[PET-MAD-S 1.6 (machine-learned potential)] monoclinic Al6Cu3Sc2Hf (C2/m): shear modulus (VRH average) = 65.97 GPa, polycrystalline Young's modulus (Hill) = 160.8 GPa, highest Gamma-point phonon wavenumber of the calculated cell = 386.6 cm-1, ΔE_mix vs. P4/mmm HfCuAl2 and P4/mmm ScCuAl2 = -6.323 meV per atom, Hill-averaged Poisson ratio = 0.219, longitudinal wave velocity of the polycrystalline aggregate = 5.827 km/s
[PBEsol] trigonal InLiRbCsH6 (P3m1): mean atomic volume = 16.3 Å³/atom
[r2SCAN+D3(BJ)] AsCl2Br (P1), at 6 GPa: calculated Eg = 1.81 eV
[MACE-MPA-0 (machine-learned potential)] orthorhombic WMo2H3 (Cmcm): speed of sound (shear waves, polycrystal) = 3.139 km/s, ΘD (elastic) = 507.8 K